First-principles data

crystal & space group & system & method & remark & result & experiment \\
\hline
K₂Mg₂AsP & P4mm & substitutional carbon on the phosphorus site (C_{P}) & HSE06 hybrid DFT & - & trap level Et − Ev (+/0) 0.21 eV; trap depth Ec − Et (+/0) 2.06 eV; trap level Et − Ev (0/−) 1.20 eV; trap depth Ec − Et (0/−) 1.07 eV & - \\
barium tetrafluoroborate & C2/m & fluorine interstitial (Fᵢ) & r2SCAN with HSE06 band edges & - & 0–0 transition energy for electron capture starting from charge state 0 7.43 eV; relaxation energy E_rel (electron capture, initial charge 0) 2.33 eV; average phonon energy for electron capture in charge state 0 60 meV; S (Huang–Rhys, lower bound) for e⁻ capture at q = 0 38.5; classical ΔEb for nonradiative electron capture at charge 0 2.80 eV; PL peak position for radiative electron capture by the 0 charge state 5.11 eV & - \\
TbZrSb & I4/mmm & (001) surface plane, terminated by Tb over Sb & r2SCAN+rVV10 & - & surface relaxation Δz of the outer Tb atoms (relative to the slab center, outward positive) -0.18 Å & - \\
hawleyite (cadmium monosulfide) & - & substitutional fluorine on the sulfur site (F_{S}) & DD-RSH-CAM & further charges may be stable & trap level Et − Ev (+/0) 2.66 eV; trap depth Ec − Et (+/0) 0.03 eV & CdS (P63mc): defect level below the conduction band 35.1 meV, or 0.0351 eV (for F, donor, S site), defect level below the conduction band 35.1 meV (for F, donor) \\
ScFe4Si2 & Pnnm & (010) surface, ending in half a plane of Sc over Fe & r2SCAN meta-GGA & - & E_surf 2.2 J m-2 & - \\
AgCuHgSiSe₄ & I4̄ & silicon-site vacancy (V_{Si}) & r2SCAN with HSE06 band edges & further charges may be stable & trap level Et − Ev (2+/0) 0.27 eV; trap depth Ec − Et (2+/0) 0.58 eV; trap level Et − Ev (0/2−) 0.73 eV; trap depth Ec − Et (0/2−) 0.12 eV & - \\
C₄H₂Cl₂N₄O₂ & C2/c & chlorine-site vacancy (V_{Cl}), site 8f at 0.16 0.24 0.36 & r2SCAN+rVV10 with HSE06 band edges & further charges may be stable & trap level Et − Ev (+/0) 0.51 eV; trap depth Ec − Et (+/0) 2.99 eV & - \\
MnP-type NiSi & Pnma & dilute Ca solute & r2SCAN meta-GGA & it replaces Si & enthalpy of dissolution per solute atom at saturation 2.67 eV; volume change of the host lattice 11.4 Å³ per solute atom & - \\
AgGaSiSe₄ & I4̄ & antisite silver on the gallium sublattice (Ag_{Ga}) & HSE06 hybrid DFT & further charges may be stable & trap level Et − Ev (−/2−) 1.11 eV; trap depth Ec − Et (−/2−) 1.53 eV & - \\
ZnBeGe2N4 & I-4 & (101) surface, ending in half a plane of Zn over N & r2SCAN meta-GGA & - & average surface energy 2.63 J m-2; mean surface stress (fxx + fyy)/2 (tension positive) 0.3 N/m & - \\
pyrite-type NiS2 & Pa-3 & - & r2SCAN meta-GGA & - & net magnetization 0.0 μB per atom & - \\
CuNiF₄ & P2₁/c & (100) surface plane, terminated by F over Cu, from the bulk band edges & HSE06 hybrid DFT & - & ionization potential 8.4 eV & - \\